Simulation summary

When tricarbonyl(2,3-dimethylbutadiene)ruthenium adsorbed on bare Ru(0001) (coverage 0.99 per nm², reacted: split into RuC8H10O2 (on Ru) and CO (on Ru), 3 Ru-C bonds opened and 1 Ru-O bond formed) is calculated with rev-vdW-DF2 (remark: the same calculation in r2SCAN+rVV10 missed its lab check; other products may be lower), the adsorption energy of the reacted state relative to the gas-phase molecule (negative if exothermic) is -3.80 eV. We ran r2SCAN+rVV10 on HCl adsorbed on hydroxylated α-Al2O3(0001), with 5.1 terminal OH and 5.1 bridging OH per nm² (coverage 0.73 per nm², reacted: split into Cl (unbound) and H (on O), 1 Cl-H bond opened) (remark: not checked against measurements; other products may be lower) and found that its adsorption energy of the reacted state relative to the gas-phase molecule (negative if exothermic) is -1.20 eV. When adsorbed HCl on the hydroxylated (-111) surface of monoclinic HfO2, with 2.3 terminal and 2.3 bridging OH groups per nm² (coverage 0.76 per nm², reacted: split into Cl (on Hf) and H (on O), 1 Cl-H bond opened) is calculated with RPBE-D3//r2SCAN+rVV10 (remark: not checked against measurements; other products may be lower), the adsorption energy of the reacted state relative to the gas-phase molecule (negative if exothermic) is -1.39 eV. When ZrCl4 on clean Si(100)-p(2×2) with buckled dimers (coverage 0.85 per nm², reacted: split into ZrCl2 (on Si) and 2 × Cl (on Si), 2 Zr-Cl bonds opened) is calculated with rev-vdW-DF2//r2SCAN+rVV10 (remark: the same calculation in r2SCAN+rVV10 missed its lab check; other products may be lower), the adsorption energy of the reacted state relative to the gas-phase molecule (negative if exothermic) is -2.21 eV. We ran r2SCAN+rVV10 on F2 on α-quartz SiO2(0001) with 9.7 geminal silanols per nm² (coverage 0.70 per nm², reacted: split into OHF (with OH from the surface, unbound) and F (on Si), 1 F-F bond opened) (remark: this method missed its lab check; other products may be lower) and found that its adsorption energy of the reacted state relative to the gas-phase molecule (negative if exothermic) is -1.86 eV. We ran ωB97M-V//r2SCAN+rVV10 on H2S on bare, buckled-dimer Si0.5Ge0.5(100) with p(2×2) periodicity (coverage 0.82 per nm², reacted: split into SH (on Si) and H (on Ge), 1 S-H bond opened) (remark: the same calculation in r2SCAN+rVV10 missed its lab check; one random arrangement of the alloy; other products may be lower) and found that its adsorption energy of the reacted state relative to the gas-phase molecule (negative if exothermic) is -2.28 eV. When atomic N adsorbed on chlorinated rutile TiO2(110), with 2.6 terminal Cl and 2.6 bridging Cl per nm² (coverage 0.87 per nm², reacted: NCl (with Cl from the surface, on Ti)) is calculated with r2SCAN+rVV10 (remark: not checked against measurements; depends on the slab's thickness; other products may be lower), the adsorption energy of the reacted state relative to the gas-phase molecule (negative if exothermic) is -1.81 eV.